Crystal  Space group  Theory  Remark  Net moment [μB/atom]
CoFe4F15  #11  r2SCAN+U  -  0.00
Cu2(SeO4)F2  Ccce  r2SCAN+rVV10  -  0.00
IrTaNbO7  Cm  r2SCAN+rVV10  -  0.01
LiBaB8  #99  DFT (r2SCAN)  -  0.00
NiAs2O6  #136  r2SCAN+U  -  0.00
Y2Ni2S5  #146  r2SCAN+rVV10  -  0.00
CuGa  #164  DFT (r2SCAN)  -  0.00
H6B8O15  #39  r2SCAN+rVV10  -  0.00
CsSiNH4F14  #1  DFT (r2SCAN)  -  0.00
FeTi3N2  #194  DFT (PBEsol)  the magnetic order is undecided  0.00
NbVMn4  #216  DFT (r2SCAN)  -  0.00
Cs2NaInBi2  #72  HSEsol  -  0.00
La3Nb2Ge2  Cmcm  DFT (r2SCAN)  the magnetic order is undecided  0.01
CdZnSn2Sb4  Pc  r2SCAN+rVV10  -  0.00
Sc2MnB2  #127  DFT (r2SCAN)  -  0.00
AuNbN2  R-3m  DFT (r2SCAN)  -  0.00
GaCrGeS5  #62  r2SCAN+rVV10  the magnetic order is undecided  0.38
Mn3Fe4F18  #217  r2SCAN+U+rVV10  -  0.20
NbCo3P2  #6  r2SCAN+rVV10  -  0.39
tetragonal MnFeAs  #129  DFT (r2SCAN)  the magnetic order is undecided  0.93
As3F  #147  r2SCAN+rVV10  -  0.00
EuPtTiTe5  C2/m  DFT (r2SCAN)  the magnetic order is undecided  0.85
TaNiB  #62  DFT (PBEsol)  -  0.00
SrCaNd2Co4  #156  DFT (r2SCAN)  4f moments left out  0.01
CuZnMnGaO4  #82  r2SCAN+U  the magnetic order is undecided  0.62
ZrCo2Ag  #143  DFT (r2SCAN)  the magnetic order is undecided  0.24
Co4Rh5Be3  P4/mmm  DFT (PBEsol)  the magnetic order is undecided  0.00
CrRe2IrPd2  Ima2  DFT (r2SCAN)  -  0.00
Na2MgMn2P2H2  #139  DFT (r2SCAN)  -  0.00
FeNi3As8  #10  DFT (r2SCAN)  -  0.00
Zr2Te3F2  #12  r2SCAN+rVV10  -  0.00
BaIn2BiSb  #62  r2SCAN+rVV10  -  0.00